We ran ωB97M-V//ωB97X-D3(BJ) on the gas-phase silylation ScCp2Cl + Si2H6 → Sc(SiH3)Cp2 + SiH3Cl and found that its quantum tunnelling correction factor at 100 °C from the Eckart model for the highest transition state is 1, its quantum tunnelling correction factor at 200 °C from the Eckart model for the highest transition state is 1, its quantum tunnelling correction factor at 300 °C from the Eckart model for the highest transition state is 1 and its quantum tunnelling correction factor at 400 °C from the Eckart model for the highest transition state is 1.

When the gas-phase abstraction RhH(CO)4 + Cl → Rh(CO)4 + HCl is calculated with ωB97M-V//ωB97X-D3(BJ), the quantum tunnelling correction factor at 100 °C from the Eckart model for the highest transition state is 1, the quantum tunnelling correction factor at 200 °C from the Eckart model for the highest transition state is 1, the quantum tunnelling correction factor at 300 °C from the Eckart model for the highest transition state is 1 and the quantum tunnelling correction factor at 400 °C from the Eckart model for the highest transition state is 1.